DFT results

Ta5W3 [R-3m], no spin by r2SCAN meta-GGA → crystal density 17.70 g cm⁻³, atomization energy per atom 8.03 eV/atom, electronic DOS g(E$_{F}$) 0.91 per eV per atom
Sc3SiN2 [P63/mmc] by DFT (PBEsol) → shear modulus G 114 GPa, elastic modulus 273 GPa
Cd$_{5}$Te$_{4}$Se(10$\bar{1}$0) surface [P3m1] by r2SCAN meta-GGA → surface energy γ 0.24 J/m²
Mn$_{3}$FeSi$_{4}$(11$\bar{2}$3) surface [R3] by r2SCAN meta-GGA → surface energy γ 1.90 J/m²
Cs2ZnSnTe4 [I-42m], neutral Te vacancy, Te-rich by r2SCAN+rVV10 → E$_{f}$ 1.30 eV
Ti$_{2}$C(100) surface [Fd$\bar{3}$m] by r2SCAN+rVV10 → surface energy γ 2.29 J/m²
Sc$_{6}$Bi$_{5}$Te [C2/m] by r2SCAN+rVV10 → incompressibility 67 GPa
Pt$_{3}$SnBi$_{2}$(100) surface [Cmcm] by r2SCAN+rVV10 → surface energy γ 0.78 J/m²
Bi$_{3}$SbSe$_{6}$ [P2$_{1}$/m], neutral vacancy on the Se sublattice (V$_{\mathrm{Se}}$), μ_Se at the Se-rich limit by r2SCAN+rVV10 → E$_{f}$ 1.61 eV
ScHf3N4 [Pm-3m], interstitial Se by r2SCAN meta-GGA → ΔM$_{tot}$ of the cell on adding one Se atom 0.00 Bohr magnetons
gamma-Y$_{2}$Si$_{2}$O$_{7}$, interstitial Fe (Fe$_{\mathrm{i}}$) by r2SCAN, against HSE06's band edges → donor energy level below the bottom of the conduction band 1.71 eV, acceptor ionisation energy (E$_{A}$ − E$_{V}$) 5.67 eV, ionisation energy of the defect's deepest level with respect to the closer band edge 2.94 eV
La$_{12}$Ni$_{6}$Cd [Im$\bar{3}$] by r2SCAN meta-GGA → heat of formation -0.26 eV/atom